* ScFe$_{4}$Al$_{8}$ (I4/mmm, tetragonal), Ni$_\text{Fe}$ center, on 1 of 8 sublattice sites: HSE06 electronic density of states near the Fermi level (within about 0.4 eV) 0.314 states/eV per atom, DOS spin polarization near E$_{F}$ -21.26 %, total spin magnetic moment of the cell 15.01 μ_B, maximum atom-resolved spin moment 2.520 μ_B
* YbGd$_{2}$In$_{3}$ (P$\bar{3}$m1, trigonal): PBEsol+SOC (remark: 4f moments left out) electronic density of states near the Fermi level (within about 0.4 eV) 1.370 states/eV per atom, maximum atom-resolved spin moment 6.777 μ_B, maximum absolute m$_{orb}$ over all atomic sites 0.111 μ_B
* MnPt$_{7}$Ge$_{2}$Bi$_{2}$ (I4/mmm, tetragonal), neutral N$_\text{i}$ center, supercell of 24 atoms: BEEF-vdW electronic density of states near the Fermi level (within about 0.4 eV) 0.472 states/eV per atom, DOS spin polarization near E$_{F}$ 11.39 %, total spin magnetic moment of the cell 8.129 μ_B, maximum atom-resolved spin moment 3.848 μ_B
* Sc$_{3}$RuGa$_{2}$Al$_{2}$Zn (Amm2, orthorhombic): SG4 electronic density of states near the Fermi level (within about 0.4 eV) 0.687 states/eV per atom, energy relative to the composition-weighted average of Sc$_{3}$RuGa$_{2}$Al$_{3}$ and Sc$_{3}$RuGa$_{2}$Zn$_{3}$ in their P$\bar{6}$2m forms 0.137 meV per atom
* PtNi$_{7}$Ge$_{5}$Si$_{3}$ (Pm, monoclinic), Cu$_\text{Ni}$ center (site 2 of 7), on 1 of 14 sublattice sites: optB88-vdW electronic density of states near the Fermi level (within about 0.4 eV) 0.324 states/eV per atom
* MgCo$_{6}$P$_{4}$ (P$\bar{6}$m2, hexagonal), S$_\text{P}$ center (9-fold site), on 1 of 12 sublattice sites: r²SCAN+SOC electronic density of states near the Fermi level (within about 0.4 eV) 0.556 states/eV per atom
* FeCo$_{3}$Ga$_{4}$ (P4/mmm, tetragonal), Al$_\text{Ga}$ center (next to 4 Co and 4 Fe), 6.25% Al substitution: PBEsol electronic density of states near the Fermi level (within about 0.4 eV) 0.687 states/eV per atom, DOS spin polarization near E$_{F}$ -8.08 %, total spin magnetic moment of the cell 0.551 μ_B, maximum atom-resolved spin moment 0.203 μ_B
* ZrPdAs (P31m, trigonal), Bi$_\text{As}$ center (next to 3 Pd and 6 Zr), on 1 of 9 sublattice sites: rVV10 (remark: doubtful: the average over energy may be far from the value at the Fermi level itself, and can even change the other way) electronic density of states near the Fermi level (within about 0.4 eV) 0.604 states/eV per atom
* As8Se3 (R-3m), P substituting for Se (6-fold site), 1 in 12: r2SCAN electronic density of states near the Fermi level (within about 0.4 eV) 0.104 states/eV per atom
* Sc$_{6}$Al$_{2}$N (Fm$\bar{3}$m, cubic): r²SCAN+rVV10 electronic density of states near the Fermi level (within about 0.4 eV) 0.821 states/eV per atom
* Yb2MnS4 (Fd-3m), neutral Yb vacancy, 28-atom cell: LDA (remark: 4f moments left out) electronic density of states near the Fermi level (within about 0.4 eV) 0.334 states/eV per atom, DOS spin polarization near E$_{F}$ 98.42 %, total spin magnetic moment of the cell 17 μ_B, maximum atom-resolved spin moment 3.886 μ_B
* Hf$_{5}$Sn$_{4}$ (P6$_{3}$/mcm, hexagonal), neutral V$_\text{Sn}$ center (8-fold site), supercell of 36 atoms: PBEsol electronic density of states near the Fermi level (within about 0.4 eV) 0.556 states/eV per atom
* Fe8Co (I4/mmm), neutral Fe vacancy (next to 8 Fe), 27-atom cell: GAM electronic density of states near the Fermi level (within about 0.4 eV) 0.758 states/eV per atom, DOS spin polarization near E$_{F}$ -65.65 %, total spin magnetic moment of the cell 67.55 μ_B, maximum atom-resolved spin moment 2.865 μ_B
* Ca2MgPd4Sb3 (P-4m2), neutral Pd vacancy (site 1 of 3), 30-atom cell: HSE06 electronic density of states near the Fermi level (within about 0.4 eV) 0.367 states/eV per atom
* TiSn$_{2}$PtS$_{8}$ (P2/m, monoclinic), neutral S$_\text{Sn}$ center (site 1 of 2), supercell of 24 atoms: LDA electronic density of states near the Fermi level (within about 0.4 eV) 0.229 states/eV per atom
* L12 TiPd$_{3}$, Au$_\text{Ti}$ center, on 1 of 8 sublattice sites: r2SCAN (remark: doubtful) electronic density of states near the Fermi level (within about 0.4 eV) 0.367 states/eV per atom